r2SCAN+rVV10 predicts that an unsupported 6-cation-layer Hf0.5Zr0.5O2 (101) slab cleaved from the tetragonal P42/nmc phase (indexed on a 3.6 × 3.6 × 5.2 Å cell, Hf and Zr in alternate planes, bare, doped with 1 Si for Hf per 45 Å² cell, dopants in the second cation layer) (remark: not checked against measurements) has a mean Δ bond vector, doped vs undoped, in cation layer 1 from the dopant-side face of 0.46 Å, a mean Δ bond vector, doped vs undoped, in cation layer 2 from the dopant-side face of 0.34 Å, a mean Δ bond vector, doped vs undoped, in cation layer 3 from the dopant-side face of 0.18 Å, a mean Δ bond vector, doped vs undoped, in cation layer 4 from the dopant-side face of 0.06 Å, a mean Δ bond vector, doped vs undoped, in cation layer 5 from the dopant-side face of 0.02 Å and a mean Δ bond vector, doped vs undoped, in cation layer 6 from the dopant-side face of 0.03 Å.